r²SCAN+rVV10 on rev-vdW-DF2 geometries gives an ordered monolayer of the silanetriol C6H7F9O3Si (O-H* + R-Si(OH)3 → O-Si(OH)2R* + H2O, R = 1H,1H,2H,2H-perfluorohexyl) on α-quartz SiO2(0001) with a surface concentration of geminal silanols of 9.7 × 10¹⁴ cm⁻² (2.44 molecules per nm², 1 per cell) (remark: not checked against measurements; the silanes aren't cross-linked) a reaction energy per molecule relative to the uncoated surface and gas-phase molecules (negative = favorable) of -1.00 eV.

DD-PBE0 predicts that amorphous InGaZnO4 with one O atom replaced by N (at an O site originally bonded to Ga at 1.81 Å, Zn at 2.00 Å, In at 2.10 Å) (remark: a learned potential made the glass; not checked against measurements, and a related check on crystals missed; a single hole may be bound too weakly; one site in one model) has a donor ionization energy (1+/0) of 1.06 eV, a (0/1-) thermodynamic transition level below the conduction band edge of 1.13 eV, a (1+/0) thermodynamic transition level above the valence band edge of 2.24 eV and an acceptor ionization energy (0/1-) of 2.17 eV.

r2SCAN meta-GGA predicts that a complex of an In dopant on a Hf site and an O-site vacancy in monoclinic HfO2 [P2_1/c, no. 14] (on the O site with 3 Hf neighbours at a mean 2.08 Å, net spin 0 μB at charge +1 and 1 μB at charge 0) (remark: one charge is never the lowest (negative U); such energies were too low in their lab check) has a vertical transition energy for radiative electron capture, initial charge state +1 of 0.35 eV and a Franck-Condon photoionization energy for electron release from charge 0 of 2.96 eV.

harmonic transition-state theory on rev-vdW-DF2 predicts that the reaction CH2NH* → CHNH* + H* on Ru(10-15) (remark: this method missed its lab check on barriers) has a log10 of the forward rate constant in s⁻¹ at 200 °C of 10.2, a log10 of the forward rate constant in s⁻¹ at 300 °C of 10.6, a log10 of the forward rate constant in s⁻¹ at 400 °C of 10.9, a log10 of the reverse rate constant in s⁻¹ at 300 °C, per site at unit coverages of 5.5 and a base-10 logarithm of the reactive sticking coefficient at 300 °C of 0.0.